[r2SCAN] SmIn₂Ga₃O₉ in P6₃cm: shear modulus = 75 GPa, Young's modulus = 197 GPa